Calculated properties

Formula & Symmetry & Theory & Remark & Enthalpy of mixing ΔH$_{mix}$ from the P$\bar{4}$3m end members Sn$_3$SiGe$_4$ and Sn$_3$SiC$_4$ [meV/atom] \\
\hline
orthorhombic Sn$_3$SiGe$_2$C$_2$ & Cmm2, #35 & PET-OMat-S (machine-learned potential) & doubtful: the cell and its end members may not have kept one structure & 223.0 \\